Within GGA-PBEsol, Sc4CoNi3 (space group Pmm2) is found to have a density of electronic states g(E) within roughly 0.2 eV on either side of the Fermi level of 0.817 states/eV per atom.

monoclinic Mg5MnS6 (space group No. 12) was studied in LDA, where its max. atomic spin moment ms equals 4.216 Bohr magnetons.